wurtzite GaN, native nitrogen interstitial complexed with an arsenic-on-nitrogen substitution, total magnetic moment 0 μB for q = +1 and 1 μB for q = 0, metastable configuration at q = +1
functional: DD-r2SCAN
remark: the pair isn't bound at some charges; such values missed their lab check
spectral width of the emission at T = 0 K (e⁻ capture, initial q = +1): 0.40 eV
emission FWHM at 0 K for hole capture in charge state 0: 0.38 eV

4H-SiC [P6₃mc, hexagonal], silicon-on-carbon antisite defect complexed with a magnesium-on-silicon substitution, on the quasi-cubic site of C and the quasi-cubic site of Si, net spin 0 μB at charge 0 and 1 μB at charge -1
functional: DD-r2SCAN
remark: such values missed their lab check
spectral width of the emission at T = 0 K (e⁻ capture, initial q = 0): 0.36 eV
emission FWHM at 0 K for hole capture in charge state -1: 0.33 eV

zinc-blende GaP [F-43m], Nb on Ga's site, net spin 2 μB at charge 0 and 1 μB at charge -1
functional: HISS
remark: the spin is unsure; such values missed their lab check
emission FWHM at 0 K for hole capture in charge state -1: 0.12 eV

c-In₂O₃, oxygen–indium divacancy, In site, CN = 6 (O), d_avg = 2.19 Å, M = 2 μB (q = +3), 1 μB (q = +2)
functional: DD-r2SCAN
remark: the same atoms are lower as another defect; such values missed their lab check
spectral width of the emission at T = 0 K (e⁻ capture, initial q = +3): 0.48 eV

w-AlN, osmium-on-aluminum substitution, spin-polarized, total moment 1 μB at charge state 0 and 2 μB at charge state -1
functional: DD-r2SCAN
remark: such values missed their lab check
spectral width of the emission at T = 0 K (e⁻ capture, initial q = 0): 0.55 eV
emission FWHM at 0 K for hole capture in charge state -1: 0.54 eV

hexagonal La₂O₃ [P3̄m1, trigonal], nitrogen-on-oxygen substitution, spin-polarized, total moment 1 μB at charge state +2 and 0 μB at charge state +1
functional: DD-r2SCAN
remark: one charge is never the lowest (negative U); such values missed their lab check
spectral width of the emission at T = 0 K (e⁻ capture, initial q = +2): 0.49 eV

diamond cubic Si, substitutional sulfur complexed with substitutional germanium, spin-polarized, total moment 0 μB at charge state +2 and 1 μB at charge state +1
functional: HSE06
remark: such values missed their lab check
spectral width of the emission at T = 0 K (e⁻ capture, initial q = +2): 0.04 eV
emission FWHM at 0 K for hole capture in charge state +1: 0.12 eV

beta-Ga₂O₃, potassium-on-gallium substitution, Ga site with O coordination number 4 and average bond distance 1.84 Å, supercell moment 4 μB for charge +2, 3 μB for charge +1, metastable atomic arrangement for charge +1
functional: HISS
remark: the same atoms are lower as another defect; the spin is unsure; such values missed their lab check
spectral width of the emission at T = 0 K (e⁻ capture, initial q = +2): 0.58 eV